KGeNbO5 [C2/c] | r2SCAN meta-GGA | volume 13.8 Å³ per atom